Calculated properties

formula  space group  system  functional  remark  result
columbite-type SnO2  -  -4.5% biaxial strain in the (100) plane, other dimensions held  SOGGA  -  hole mass (harmonic mean over directions) 1.490 m_e; median energy of the optical transitions 9.471 eV; energy relative to the unstrained cell 64.65 meV/atom; mean in-plane stress, positive in tension -20.15 GPa
LuSbO3  R3m  -  DFT-r2SCAN  doubtful  hole mass (harmonic mean over directions) 1.878 m_e